Computed values

## tetragonal Ir3Mn in #123, +1.5% isotropic strain within the (110) plane
WC results
remark: not the ground state
density of states within about 0.4 eV of the Fermi level: 1.022 states/eV per atom
largest spin moment on one atom: 2.445 μB

## monoclinic WLi2OF5 in #8
PET-OMat-S (machine-learned potential) results
volume: 11 Å³ per atom

## Ge3N4 in P31c, +2.4% uniaxial strain along [11-20], other dimensions held
PBEsol0 results
calculated band gap: 4.2 eV

## Rh4As4SeS3 in R3
GGA-PBEsol results
volume: 16 Å³ per atom

## Li3Sb in Fm-3m
GGA-PBEsol results
lowest optical phonon at the zone centre (negative if imaginary): 177.9 cm⁻¹

## rhombohedral GaMn3Hf2 in #166, +0.5% isotropic strain within the (0001) plane
LDA results
calculated band gap: 0.0 eV

## cotunnite-type CaH2 in Pnma
r²SCAN results
formation energy: -0.7 eV per atom
experiment: formation enthalpy = -181.5 kJ/mol (single crystal, 298 K)

## tetragonal Co2SrGe2 in #139
PBEsol+U results
volume: 17 Å³ per atom